zinc-blende indium mononitride
functional: DFT (r2SCAN)
Vickers hardness H_V from an empirical formula: 8.353 GPa
speed of sound (longitudinal, polycrystalline): 5.590 km/s
polycrystalline transverse sound velocity: 2.846 km/s
Θ_D (elastic): 379.5 K
measured: InN (P63mc): Vickers hardness 11.2 GPa; InN (wurtzite, P63mc): Debye temperature 660 K (calorimetric, calorimetry)